Computed values

Formula, Space group, Theory, Cell volume per atom [Å³/atom]
potassium magnesium silicide K6MgSi8, "Pnnm, orthorhombic", r²SCAN, 31